1. amorphous SiO2 slab terminated by 4.1 F per nm², reaction HfCl4 → HfCl3* + Cl* (opening one of the surface's Si-O bonds), 1.45 nm² cell, gas at 10 Pa: transition-state theory on ωB97M-V//r2SCAN+rVV10 (remark: r2SCAN+rVV10 missed its lab check on sticking probabilities; one patch of a glass that a learned potential made; the slab has a lower form; with estimated vibrations) log10 of the forward rate constant from the adsorbed state (s⁻¹) at 250 °C 0.8
2. amorphous Al2O3 with 7.2 OH/nm², reaction O-H* + Mo(NtBu)2(NMe2)2 → O-Mo(NtBu)2(NMe2)* + HNMe2 (Mo(NtBu)2(NMe2)2 = bis(tert-butylimido)bis(dimethylamido)molybdenum) at a full inhibitor layer of butylphosphonic acid (bound by BuPO3H2 + OH* → PC4H10O3* + H2O; 5.4 per nm²), less one molecule per cell,, 1.11 nm² cell, gas at 10 Pa: transition-state theory on ωB97M-V//r2SCAN+rVV10 (remark: not checked against measurements; crowded by its periodic images; from a constrained structure, not a true saddle; one patch of a glass that a learned potential made; the reference layer relaxed to a lower form; the slab has a lower form; with estimated vibrations) log10 of the forward rate constant from the adsorbed state (s⁻¹) at 250 °C -67.8
3. bare (110) face of tungsten, reaction [C2H3O2]* + Mo(NMe2)4 → NMe2* + [C2H3O2]Mo(NMe2)3* (Mo(NMe2)4 = tetrakis(dimethylamido)molybdenum) at a full inhibitor layer of acetic acid (bound by AcOH → C2H3O2* + ½ H2; 7.4 per nm²), less one molecule per cell,, 1.48 nm² cell, gas at 10 Pa: transition-state theory on optB88-vdW//r2SCAN+rVV10 (remark: not checked against measurements; a structure isn't fully relaxed; from a constrained structure, not a true saddle; with estimated vibrations) log10 of the forward rate constant from the adsorbed state (s⁻¹) at 250 °C -54.6
4. amorphous Si3N4 with 4.3 NH2 and 4.3 NH per nm², reaction [C2H3O2]* + Ru(EtCp)2 → EtCp* + [C2H3O2]Ru(EtCp) (Ru(EtCp)2 = bis(ethylcyclopentadienyl)ruthenium) at a full inhibitor layer of acetic acid (bound by AcOH + NH2* → C2H3O2* + NH3; 4.3 per nm²), less one molecule per cell,, 1.16 nm² cell, gas at 10 Pa: transition-state theory on optB88-vdW//r2SCAN+rVV10 (remark: not checked against measurements; from a constrained structure, not a true saddle; its edge-sharing tetrahedra may be unusually reactive; one patch of a glass that a learned potential made; the slab has a lower form; with estimated vibrations) log10 of the forward rate constant from the adsorbed state (s⁻¹) at 250 °C -35.7
5. amorphous HfO2 with 6.7 OH/nm², reaction SiMe3(NHSiMe3) → SiMe3* + NHSiMe3* (SiMe3(NHSiMe3) = hexamethyldisilazane), 1.19 nm² cell, gas at 10 Pa: transition-state theory on HSE06-D3(BJ)//r2SCAN+rVV10 (remark: r2SCAN+rVV10 missed its lab check on sticking probabilities; one patch of a glass that a learned potential made; with estimated vibrations) log10 of the forward rate constant from the adsorbed state (s⁻¹) at 250 °C -0.8